r2SCAN0 run on WO3 in P21/c finished: computed min. direct gap = 3.845 eV [experiment: WO3 (monoclinic, P21/c): band gap 2.8 eV]
GW (G₀W₀@LDA) run on hexagonal diamond Si in P63/mmc, +4.5% biaxial strain in the (0001) plane finished: computed min. direct gap = 0.709 eV [experiment: unstrained Si (Fd-3m): smallest direct gap 3.5 eV (298 K, at zone centre)]
r2SCAN run on Li3SrAlTe4 in P-43m, -2% biaxial strain in the (001) plane finished: computed min. direct gap = 1.939 eV
HSE06@PBE run on tetragonal K2TaNbO6 in P4mm, No. 99, (001) plane strained biaxially by -1% finished: computed min. direct gap = 4.377 eV
PBE+D3(BJ) run on trigonal HfSnO4 in P-3m1, No. 164, (0001) in-plane biaxial strain of +2%, no out-of-plane cell relaxation finished: computed min. direct gap = 2.025 eV
PBEsol run on SbTiNbO6 in P-1, -0.5% biaxial strain in the (001) plane finished: computed min. direct gap = 2.314 eV
GW (G₀W₀@PBE) run on YGaN2 in P-4m2 finished: computed min. direct gap = 2.330 eV
revTPSS run on Ba2PbTiO6 in Pmm2, -3.6% uniaxial strain along [100], other dimensions held finished: computed min. direct gap = 1.220 eV